DFT results

We ran r2SCAN on a Zn atom (bonded to 4 O; 3.37 Å from the defect) at interstitial H (charge +1; as a hydroxyl; nearest metals Zn at 2.5 Å, Zn at 2.5 Å, Zn at 2.5 Å, Zn at 2.9 Å and Ga at 2.9 Å) in a-GaZnO (Ga:Zn = 1:2) (remark: such values missed their lab check; a learned potential made the glass) and found that its ⁶⁷Zn C_Q is -12.1 MHz and its asymmetry parameter η of the electric field gradient tensor is 0.55.
We ran r2SCAN on the O-W pair (Oᵢ–W_In) in InGaZnO₄ (space group P2/m, no. 10) (Ga and Zn arranged in rows, defect of C1 symmetry in the +3 charge state) (remark: further local modes may be missing) and found that its bond length r(O–O) in the defect center is 1.431 Å and its net spin magnetic moment is 0 Bohr magnetons.
When a surface Ru atom (bonded to 6 Al and 4 Ru, and to Si of the adsorbate; 0.1 Å above the adsorbate-free surface's top heavy atom) beside intact adsorbed SiH3 on clean (110) surface of RuAl (areal coverage of 1.00 per square nanometer) is calculated with r²SCAN ΔSCF on r²SCAN+rVV10 geometries (remark: its lab check passed, but had no case like this; partly dissociated, with a bond stretched by over 18%; at best metastable, as a reacted form is lower), the XPS chemical shift of Ru 3d5/2 from the substrate component is 0.15 eV, the Ru 3d5/2 BE shift from the substrate line (initial-state part only) is 0.23 eV and the final-state contribution to the Ru 3d5/2 core-level shift relative to the substrate peak is -0.08 eV.
We ran ωB97X-D3(BJ) on gaseous W(CO)3 (name: tricarbonyltungsten) and found that its energy of zero-point vibrations is 0.690 eV, its lowest harmonic vibrational frequency is 91 cm-1 and its highest harmonic frequency ω_max is 2098 cm-1.
We ran r²SCAN+rVV10 on rescaled rev-vdW-DF2 geometries on Sb-doped stepped Ru(101̄5) (one dopant atom on the Ru site 2.3 Å below the surface) (remark: the same calculation in rev-vdW-DF2 missed its lab check on pure metals) and found that its Sb-on-Ru defect formation energy E_f (chemical potentials: gas-phase SbH₃ − 3/2 H₂ for Sb, elemental solid for Ru) is -0.81 eV and its E_seg (vs. equivalent site 3.9 Å deep, negative when this site is preferred) is -0.21 eV.
We ran r²SCAN+rVV10//rev-vdW-DF2 on the reaction MoF5* + AlH3* → AlH3F* + MoF4* on Mo(110) (remark: the same calculation in rev-vdW-DF2 missed its lab check; a reactant or product has no intact minimum; further bonds break past the saddle) and found that its activation energy relative to the separately adsorbed reactants is 0.80 eV.
When the initial uptake of Hf(NO3)4 after the inhibitor (dimethylamino)trimethylsilane (100 Pa; a layer with a one-molecule gap in each cell wherever it stays) on adsorbate-free W(110) against non-crystalline Si₃N₄ with 4.3 NH₂ and 4.3 NH per square nanometre (precursor partial pressure 10 Pa) is calculated with transition-state theory on rev-vdW-DF2//r²SCAN+rVV10 (no better than guessing on published processes) (remark: this method missed its lab check on sticking probabilities; first steps on ideal surfaces, not a film's selectivity; one patch of a glass that a learned potential made; the slab has a lower form; this approach missed its lab check on selectivity; uptake on Si3N4 may be too high; uptake on W(110) may be too high), the log10 of the W(110)/Si₃N₄ uptake rate ratio at 250 °C is 2.7 and the log10 of the W(110)/Si₃N₄ uptake rate ratio at 350 °C is 3.4.
When the reaction BH3(g) → BH2* + H* (dissociative adsorption) at the two atoms of one dimer (bare Si and bare Si) on clean Si(001)-2×1, with one Ge atom just under the site (2.36 nm² cell) is calculated with rev-vdW-DF2//r²SCAN+rVV10 (remark: r2SCAN+rVV10 missed its lab check on barriers), the ΔE‡ (from the adsorbed state) is 0.06 eV, the apparent activation energy (TS relative to the separated reactants) is -1.88 eV and the reverse activation barrier Ea(rev) is 0.04 eV.
When ZrCo₂Si₂ (space group I4/mmm, no. 139) (J ∥ [11̄0] on (110), single crystal, Fuchs-Sondheimer-type diffuse surfaces with p = 0) is calculated with r²SCAN + a Boltzmann size-effect model (remark: not checked against measurements; its bulk resistivity comes from a calculation that missed its lab check), the ρ_film (5 nm, 295 K) is 28.8 μΩ-cm, the ρ_film (10 nm, 295 K) is 23.4 μΩ-cm and the ρ_film (20 nm, 295 K) is 20.2 μΩ-cm.
We ran transition-state theory on rev-vdW-DF2//r²SCAN+rVV10 (no better than guessing on published processes) on the initial uptake of tricarbonyl(trimethylenemethane)ruthenium after the inhibitor 3-hexyne (100 Pa; a full layer wherever it stays) on amorphous MoO3 with 4.1 OH per nm² (a model of molybdenum's native oxide) versus amorphous SiO2 with 4.1 OH per nm² (precursor at 10 Pa) (remark: this method missed its lab check on sticking probabilities; first steps on ideal surfaces, not a film's selectivity; one patch of a glass that a learned potential made; the limits are for a further step that takes 1 s or no time; the reference surface relaxed to a lower form; the slab has a lower form; this approach missed its lab check on selectivity; uptake on oxidised Mo is rough) and found that its lower limit of the base-10 logarithm of the rate of uptake on oxidised Mo relative to that on SiO₂ at 250 °C is -0.1, its lower limit of the base-10 logarithm of the rate of uptake on oxidised Mo relative to that on SiO₂ at 350 °C is -2.0, its upper limit of log10 of the uptake rate on oxidised Mo over that on SiO₂ at 250 °C is 4.0 and its upper limit of log10 of the uptake rate on oxidised Mo over that on SiO₂ at 350 °C is 5.6.
When the reaction O-WF5* + ZnEt2 → O-WEtF4* + ZnEtF (ligand swap with a co-reactant; following O-H* + WF6 → O-WF5* + HF; the grafted W is bonded to one O of the surface) on α-cristobalite SiO2(101) with 4.9 single silanols per nm² (1.63 nm² cell) is calculated with rev-vdW-DF2//r²SCAN+rVV10 (remark: not checked against measurements), the E_ads before reaction (negative = bound) is -0.56 eV, the reaction energy with both reactants and products at infinite separation is 0.45 eV, the energy of reaction from isolated reactants to isolated products, at the best site identified is 0.32 eV, the E(adsorbed products) − E(separated reactants), before desorption is -0.78 eV and the desorption energy of the gaseous product is 1.23 eV.
We ran rev-vdW-DF2 on the band of the rock of NH2 bonded to Si (the lower in wavenumber of 2 such; 4 modes per cell) on a-Si₃N₄ surface (4.3 NH₂ nm⁻², 4.3 NH nm⁻²) (1.2 nm² supercell) (remark: not checked against measurements; one small patch, and a learned potential made the glass) and found that its absolute IR intensity A per cell (E-field perpendicular to the surface) is 16 km/mol.
We ran RPBE on atomic F adsorbed on θ-TaN(0001), with a full layer of NH in the places of the next N (coverage 1.12 per nm², reacted: HF (with H from the surface, unbound)) (remark: not checked against measurements; an idealized termination; other products may be lower) and found that its energy of reactive adsorption from the gas phase, negative for exothermic adsorption is -3.37 eV.
We ran transition-state theory on rev-vdW-DF2//r²SCAN+rVV10 on the reaction SiH4(g) + Cl* → H* + SiH3Cl(g) (exchange with a surface group; the two bonds swap partners) at a surface Si atom on Cl-covered Si(001)-2×1 (2.36 nm² cell) (remark: not checked against measurements) and found that its log10 of the rate in s⁻¹ per unoccupied site for gas-phase reactant at 1 Torr crossing the barrier at 400 °C is -7.8, its log10 of the rate in s⁻¹ per unoccupied site for gas-phase reactant at 1 Torr crossing the barrier at 600 °C is -5.2, its log10 of the rate in s⁻¹ per unoccupied site for gas-phase reactant at 1 Torr crossing the barrier at 800 °C is -3.6 and its log10 of the rate in s⁻¹ per unoccupied site for gas-phase reactant at 1 Torr crossing the barrier at 1000 °C is -2.5.
When the gas-phase reaction Si(NHiPr)(OMe)3 → SiH(OMe)3 + HN=CMe2 is calculated with r²SCAN-D4//PBE0-D3(BJ) (remark: not checked against measurements), the Δ‡H at 298 K (one step) is 282.0 kJ/mol.
We ran r²SCAN+rVV10 on α-PbO₂-like TiO₂ with 1 Ti → Mg and 1 O vacancy per 16-formula-unit cell (minimum-energy configuration among those examined, symmetry P1, at zero applied stress) (remark: not checked against measurements; the α-PbO2-type cell's phonons weren't tested) and found that its smallest unit cell dimension is 4.538 Å, its second-longest unit-cell edge is 4.911 Å, its longest lattice parameter is 5.498 Å, its volume per formula unit is 30.64 Å^3 and its maximum displacement from an ideal lattice site is 0.31 Å.
We ran scalar-relativistic LDA on the zinc–cadmium neutral-atom pair in isolation (lowest state identified, atoms colliding head-on, vs. initial relative kinetic energy) (remark: not checked against measurements) and found that its minimum internuclear distance at a collision energy of 1 eV is 2.131 Å, its minimum internuclear distance at a collision energy of 3 eV is 1.909 Å, its minimum internuclear distance at a collision energy of 10 eV is 1.634 Å, its minimum internuclear distance at a collision energy of 30 eV is 1.379 Å, its minimum internuclear distance at a collision energy of 100 eV is 1.108 Å and its minimum internuclear distance at a collision energy of 300 eV is 0.864 Å.
When one Ca atom on free-standing pristine monolayer GaSe is calculated with rev-vdW-DF2 on r²SCAN+rVV10 geometries (remark: the same calculation in r2SCAN+rVV10 missed its lab check), the −ΔE_ads at the most stable site, relative to the free atom is 1.51 eV and the transition-state energy for penetration relative to the free atom is 0.03 eV.
When AlF* + H* → Al* + HF* on Al/Co-terminated CoAl(110) is calculated with RPBE//rev-vdW-DF2 (remark: the top lies below the separated reactants or products), the activation energy relative to the separately adsorbed reactants is 2.63 eV.
When a Zn atom (bonded to 4 O; 3.66 Å from the defect) at interstitial H (charge -1; as H on metal; nearest metals Zn at 1.8 Å, In at 1.9 Å, Zn at 2.4 Å, In at 3.3 Å and Zn at 3.4 Å) in amorphous InGaZnO_x (In/Ga/Zn molar ratio 2/1/2) is calculated with LAK on r²SCAN geometries (remark: such values missed their lab check; a learned potential made the glass; usually not the lowest form at this charge), the ⁶⁷Zn C_Q is -10.9 MHz.
We ran DD-r²SCAN on Al on Zr's site next to C on O's site in HfZrO4 (space group Pc) (an ordered alloy, in its lowest form at each charge) (remark: the pair may not be bound; not checked against measurements) and found that its lowest eigenvalue of the elastic dipole tensor in charge state -3, with the Fermi level at the VBM (positive for lattice expansion) is 1.0 eV, its middle of the three eigenvalues of the elastic dipole P, charge state q = -3, Fermi level pinned at the VBM, P > 0 for expansion is 10.6 eV and its largest eigenvalue of the defect force-dipole tensor at charge -3, with the Fermi level at the valence band edge (positive when the defect expands the lattice) is 21.1 eV.
We ran r²SCAN+rVV10//rev-vdW-DF2 on the reaction Ir(C2H4)2Cp(g) + 2 Al(CH3)3(g) → IrAl(s) + AlCp(g) + 7/2 C2H4(g) + 3 CH4(g) (remark: this method missed its lab check, putting depositions too far uphill) and found that its electronic energy of reaction is -1.43 eV, its Gibbs free energy of reaction at 200 °C and 1 bar partial pressure of each gas is -3.96 eV, its Gibbs free energy of reaction at 300 °C and 1 bar partial pressure of each gas is -4.46 eV and its Gibbs free energy of reaction at 400 °C and 1 bar partial pressure of each gas is -4.95 eV.
When the reaction Si-N + HCl → Si-Cl + H-N of one molecule with one Si-N bond in amorphous SiOCN with 11% H (modelled as Si40O40N18C10H14) (at one 1.75 Å bond picked for a low product, with the attacked Si bonded to 2 O and 2 N, and the leaving N to 3 Si at angles of 125° and 126° to the bond, in the product) is calculated with r²SCAN+rVV10 (remark: the glass is a bond-switching model), the leaving-group distance d(Si–N_lg) at the attacked Si is 3.23 Å, the r(Si_attacked–Cl_molecule) is 2.00 Å, the Cl–H distance (Cl from the molecule, H the transferred atom) is 3.28 Å and the distance between the leaving N and the transferred H is 1.01 Å.
When the dication [Pt(H₂O)₄]²⁺ in water (SP-4 geometry, singlet spin state) is calculated with B3LYP-D4/C-PCM with 12 explicit outer waters, the d_avg(Pt–OH₂) is 2.042 Å, the ⟨nHB⟩ donated to outer-shell waters is 8 and the average number of hydrogen bonds accepted from outer-sphere water molecules is 1.7.
We ran CCSD(T)//ωB97X-D3(BJ) on the removal of one fluorine atom from an isolated SiF₂Br molecule to leave SiFBr (remark: not checked against measurements) and found that its bond dissociation energy D_0 is 4.60 eV.
We ran LAK on r²SCAN geometries on an O atom (bonded to 4 In; to 3 In without the defect; 3.52 Å from the defect) at an O vacancy (charge 0; the missing O was bonded to 3 In; nearest metals In at 1.7 Å, In at 2.1 Å, In at 2.1 Å, In at 3.1 Å and In at 3.6 Å) in amorphous InGaZnO_x (In/Ga/Zn molar ratio 10/1/1) (remark: such values missed their lab check; a learned potential made the glass) and found that its ¹⁷O quadrupole coupling C_Q (eQV_zz/h) is 3.07 MHz.
We ran transition-state theory on r²SCAN+rVV10 on bis(cyclopentadienyl)ruthenium adsorbed on a full inhibitor layer of butylphosphonic acid (bound by BuPO3H2 → PC4H10O3* + ½ H2; 5.4 per nm²), less one molecule per cell, on bare Cu(111) (1.48 nm² cell, gas at 10 Pa) (remark: not checked against measurements; the reference layer relaxed to a lower form; with estimated vibrations) and found that its log₁₀ of the equilibrium fractional surface coverage of the undissociated molecule at 250 °C, reactions excluded is -8.3.
We ran scalar-relativistic MP2 on an isolated pair of neutral V and As atoms (lowest electronic state found, classical scattering by the repulsive part of the potential, by centre-of-mass energy) (remark: not checked against measurements) and found that its diffusion cross section at 100 eV is 3.75 Å², its diffusion cross section at 300 eV is 2.29 Å², its diffusion cross section at 1000 eV is 1.15 Å² and its diffusion cross section at 3000 eV is 0.583 Å².
We ran r²SCAN+rVV10//rev-vdW-DF2 on CH₃CH₂CH₃ adsorbed on the Al/Ni-terminated NiAl(110) surface (remark: the same calculation in rev-vdW-DF2 missed its lab check on binding energies) and found that its harmonic free energy of adsorption at 10 Pa and 200 °C is 0.76 eV, its harmonic free energy of adsorption at 10 Pa and 300 °C is 0.97 eV and its harmonic free energy of adsorption at 10 Pa and 400 °C is 1.18 eV.
When anatase TiO2 with 1 Pb for Ti and 1 O vacancy in 12 formula units (lowest arrangement found, stress-free, space group P1, the ideal anatase cell's axes a ≤ b, single domain at 0 K and fixed strain) is calculated with LDA (remark: the same calculation in r2SCAN+rVV10 missed its lab check; the anatase cell is partly reconstructed), the large-signal permittivity along b over ±1 MV/cm is 39.6, the b-axis induced polarization at E = 1 MV/cm (stiffer bias polarity) is 3.39 μC/cm2, the energy stored per unit volume in a 1 MV/cm field along the stiffer of the ±b directions is 1.69 J/cm³, the P_ind along b at 1 MV/cm (softer field polarity) is 3.45 μC/cm2 and the ESD at 1 MV/cm along b (softer bias polarity) is 1.74 J/cm³.
We ran scalar-relativistic r²SCAN on the cobalt–indium neutral-atom pair in isolation (energetically most favorable electronic state identified) and found that its E_HOMO at R = 2.2 Å is -4.25 eV.
When ScBr₃ (space group R3̄, no. 148) is calculated with rev-vdW-DF2 (remark: has imaginary modes), the highest phonon wavenumber, LO-TO splitting not included is 291 cm-1, the E_ZPE is 0.024 eV/atom and the phonon entropy at 298 K per mole of formula units is 167.0 J/(mol K).